formula	system	functional	remark	result
unsupported 8-cation-layer (001) slab cleaved from ferroelectric o-Hf0.5Zr0.5O2 (Pca21)	polar axis along c, alternating Hf and Zr planes, 2 H2O adsorbed on each surface and 1 H⁺ transferred from the positive to the negative surface per 26 Å² cell	r²SCAN+rVV10	not checked against measurements	mean bond length in cation layer 1 (counted from the polarization's positive face) 2.137 Å; mean bond length in cation layer 2 (counted from the polarization's positive face) 2.141 Å; mean bond length in cation layer 3 (counted from the polarization's positive face) 2.141 Å; mean bond length in cation layer 4 (counted from the polarization's positive face) 2.140 Å; mean bond length in cation layer 5 (counted from the polarization's positive face) 2.140 Å; mean bond length in cation layer 6 (counted from the polarization's positive face) 2.139 Å
slab model of the tetragonal ZrO2 (112) surface (P42/nmc, free-standing, 3 cation layers)	hkl relative to a 3.6 Å × 3.6 Å × 5.2 Å cell, unpassivated, symmetry enforced	r²SCAN+rVV10	not checked against measurements; keeps its phase only while its symmetry is held	mean bond length in cation layer 1 (counted from the surface, mean of both faces) 2.058 Å; mean bond length in cation layer 2 (counted from the surface, mean of both faces) 2.051 Å
unsupported 5-cation-layer (011) slab cleaved from ferroelectric o-HfO2 (Pca21)	c as the polar axis, unpassivated	r²SCAN+rVV10	not checked against measurements	mean bond length in cation layer 1 (counted from the polarization's positive face) 2.068 Å; mean bond length in cation layer 2 (counted from the polarization's positive face) 2.138 Å; mean bond length in cation layer 3 (counted from the polarization's positive face) 2.112 Å; mean bond length in cation layer 4 (counted from the polarization's positive face) 2.125 Å; mean bond length in cation layer 5 (counted from the polarization's positive face) 2.080 Å